[PBE0-D3(BJ)//ωB97X-D3(BJ)] AsFCl + F channel of gas-phase AsF₂Cl dissociation (remark: not checked against measurements): bond dissociation energy at 0 K = 4.60 eV
[r2SCAN] heavily germanium-doped InP (F-43m, 1.2×10²¹ dopant atoms/cm³ on 6.25% of the indium sites), periodic array of neutral dopants, at the undoped r2SCAN+rVV10 lattice, site symmetry -43m (remark: not checked against measurements): mean nearest-neighbor distance of Ge = 2.448 Å, displacement of Ge from the lattice site = 0.00 Å, mean nearest-neighbor distance of the replaced atom in the undoped host = 2.549 Å
[PBEsol + Boltzmann transport] Cu₂Cd Laves phase (P6₃/mmc, No. 194) (remark: the same calculation in r2SCAN missed its lab check): electron mean free path at 295 K, as ρλ over the phonon-limited resistivity (along a) = 14.1 nm, electron mean free path at 295 K, as ρλ over the phonon-limited resistivity (along c) = 13.2 nm, current-weighted electron mean free path at 295 K (along a) = 16.0 nm, current-weighted electron mean free path at 295 K (along c) = 14.2 nm
[PBE0-D3(BJ)//ωB97X-D3(BJ)] gaseous BH3(NCMe), name: (acetonitrile)trihydridoboron (remark: not checked against measurements): vertical ionization energy = 10.08 eV, adiabatic ionization energy = 8.63 eV, adiabatic electron affinity = 0.17 eV, anion vertical detachment energy = 1.52 eV
[r2SCAN-D4//ωB97X-D3(BJ)] RhCl₃ + SiH₄ → RhH(SiH₃)Cl₃ (gas phase, oxidative addition) (remark: the same calculation in ωB97M-V missed its lab check on activation energies; a ground state's spin is unsure): transition-state enthalpy at 298 K (relative to the separated reactants, singlet path, step 2 of 2) = -69.9 kJ/mol
[harmonic transition-state theory on RPBE//rev-vdW-DF2] surface reaction Al(CH₃)₂Cl_ads → Al(CH₃)₂_ads + Cl_ads on single-crystal Mo(110) (remark: it probably has a faster way to split): log10 of the forward rate constant in s⁻¹ (200 °C) = 12.6, log10 of the forward rate constant in s⁻¹ (300 °C) = 12.6, log10 of the forward rate constant in s⁻¹ (400 °C) = 12.7, log10 of the backward rate constant in s⁻¹ (300 °C, per site at unit coverages) = 7.4, log10 of the reaction probability per collision from the gas (300 °C) = 0.0
[a collision-limit estimate on ωB97M-V//PBE0-D3(BJ)] gas-phase reaction Fe(chd)(CO)3 → Fe(chd)(CO)2 + CO, chd: 1,3-cyclohexadiene (remark: not checked against measurements; a ground state's spin is unsure): log10 of an upper bound on the high-pressure rate constant in s⁻¹ (200 °C) = -0.4, log10 of an upper bound on the high-pressure rate constant in s⁻¹ (300 °C) = 2.9, log10 of an upper bound on the high-pressure rate constant in s⁻¹ (400 °C) = 5.2
[PBE0-D3(BJ)/SMD//B3LYP-D4 with no outer waters] aqueous conversion of [TiF(H2O)5]³⁺ (octahedral, singlet) to [TiF(H2O)6]³⁺ (pentagonal bipyramidal, singlet), balanced by liquid water (remark: not checked against measurements): standard Gibbs energy change at 25 °C = 12.2 kJ/mol
[LAK with a full core hole on r2SCAN geometries] amorphous In-Ga-Zn-O (In:Ga:Zn = 5:1:6), O atom (of a hydroxyl; neighbours In at 2.15 Å (which has 5 O), In at 2.20 Å (6 O), Zn at 2.27 Å (5 O); H at 0.973 Å; 0.97 Å from the defect) at interstitial H (charge +1; as a hydroxyl; nearest metals Zn at 2.3 Å, In at 2.4 Å, In at 2.5 Å, Zn at 2.6 Å and In at 3.0 Å), 1 eV broadening, energy scale calibrated to ZnO's measured peak (remark: such values missed their lab check; a learned potential made the glass): onset of the O K-edge absorption (where the cross-section reaches 0.25 Mb) = 533.64 eV, centroid of the O K-edge absorption (over 528 to 548 eV) = 539.14 eV, peak energy of the O K-edge absorption (1st of 2 peaks) = 536.4 eV, peak energy of the O K-edge absorption (2nd of 2 peaks) = 538.9 eV
[PBEsol ΔSCF on r2SCAN+rVV10 geometries] bare CoSi2(111), ending in a Si-Co-Si trilayer, surface Si atom (bonded to 3 Co and 3 Si, and to Al of the adsorbate; 0.1 Å below the adsorbate-free surface's top heavy atom) beside intact adsorbed AlMe3, coverage 0.91 per nm² (remark: its lab check passed, but had no case like this; at best metastable, as a reacted form is lower): core-level Si 2p3/2 binding energy (from the Fermi level, calibrated to one measured line) = 98.88 eV, core-level Si 2p3/2 binding-energy shift (relative to the substrate's own line) = -0.70 eV
[r2SCAN+rVV10] polar orthorhombic (Pca21) HfO₂ with 12.5% Si on the cation sites, the dopants filling adjacent cation planes in turn, normal to the a axis, stress-free, Hf28Si4O64 cell, uniform polarization reversal with the polar and spacer layers swapping roles (remark: not checked against measurements): switching barrier = 63.4 meV per formula unit, energy of the reversed state relative to the start, with the dopants left in place = 22.8 meV per formula unit, spontaneous polarization (half the charge switched along c) = 36.8 μC/cm²
[a collision-limit estimate on PBE0-D3(BJ)] gas-phase reaction ZnMe(NHEt) → ZnMe + NHEt (remark: not checked against measurements): log10 of an upper bound on the high-pressure rate constant in s⁻¹ (200 °C) = -15.7, log10 of an upper bound on the high-pressure rate constant in s⁻¹ (300 °C) = -9.8, log10 of an upper bound on the high-pressure rate constant in s⁻¹ (400 °C) = -5.6
[r2SCAN ΔSCF on r2SCAN+rVV10 geometries] Ru(0001) with a quarter monolayer of atomic oxygen adsorbed at hcp hollows in a (2×2) arrangement, Cl atom (bonded to Si, and to Ru of the surface; Cl-Si 2.39 Å, Cl-surface Ru 2.41 Å; one of 2 alike) of intact adsorbed Si2Cl6, coverage 0.99 per nm² (remark: its lab check passed, but had no case like this; at best metastable, as a reacted form is lower): core-level Cl 2p3/2 binding energy (from the Fermi level, calibrated to one measured line) = 198.26 eV
[B2GP-PLYP-D3(BJ)//ωB97X-D3(BJ)] H⁻ formation from gas-phase NH by electron attachment with loss of atomic N (remark: not checked against measurements): thermochemical threshold energy at 0 K = 2.84 eV
[transition-state theory with Eckart tunneling on PW6B95-D3(BJ)//ωB97X-D3(BJ)] gas-phase conversion of Ni(CH₂CHCH₂)₂ to Ni(CH₂CHCH₂)(SiH₃) via silylation by SiH₄ with release of CH₃CHCH₂ (remark: not checked against measurements): log10 of the rate constant in cm³ molecule⁻¹ s⁻¹ (100 °C, high-pressure limit) = -23.2, log10 of the rate constant in cm³ molecule⁻¹ s⁻¹ (200 °C, high-pressure limit) = -21.0, log10 of the rate constant in cm³ molecule⁻¹ s⁻¹ (300 °C, high-pressure limit) = -19.5, log10 of the rate constant in cm³ molecule⁻¹ s⁻¹ (400 °C, high-pressure limit) = -18.5
[rev-vdW-DF2] pristine α-Al₂O₃(0001), ordered monolayer of the phosphonic acid C11H25O4P (R-PO(OH)2 → RPO3H* + H*, R = 11-hydroxyundecyl, H* on a surface anion), 3.41 molecules per nm², 2 per cell (remark: this kind of calculation missed its lab check; protons moved, so the layer isn't quite the equation's product; includes a rearrangement of the surface): monolayer thickness (from the uncoated surface's top atom to the molecules', not counting H) = 12.6 Å